{"compound": "In4CuPt", "space_group": "I422, #97", "method": "DFT-PBEsol", "ρ × λ parallel to the c axis [10⁻¹⁶ Ω m²]": 10.38, "ν (Hill average)": 0.373, "longitudinal wave velocity of the polycrystalline aggregate [km/s]": 3.600, "polycrystalline transverse sound velocity [km/s]": 1.617, "elastic Debye temperature θD [K]": 201.9}
{"compound": "CaRbH2F", "space_group": "P4/mmm, #123", "method": "hybrid DFT (HSE06)", "ΔEf [eV atom⁻¹]": -1.48}
{"compound": "MgCN2", "space_group": "R-3m", "method": "DFT (r2SCAN)", "remark": "without LO-TO splitting", "top zone-centre optical mode [cm-1]": 2141}
{"compound": "Co8Pd", "space_group": "I4/mmm, #139", "system": "biaxially strained by +2% in the (001) plane", "method": "DFT-PBEsol", "total magnetic moment per atom [μB/atom]": 1.51}
{"compound": "Bi2ScLi3", "space_group": "P-3m1, #164", "method": "DFT-PBEsol", "cell volume per atom [Å³ per atom]": 20.5}
{"compound": "Zn3AuPt2", "space_group": "P4/mmm, #123", "method": "PET-OMAD-S (machine-learned potential)", "remark": "without LO-TO splitting", "top zone-centre optical mode [cm-1]": 210}
{"compound": "Cu2PdPt", "space_group": "Fm-3m, #225", "method": "DFT (r2SCAN)", "theoretical band gap [eV]": 0.00}
{"compound": "AlSr2O3H", "space_group": "I4mm, #107", "method": "AM05", "directional harmonic mean hole mass ⟨1/mh*⟩⁻¹ [mₑ]": 1.213}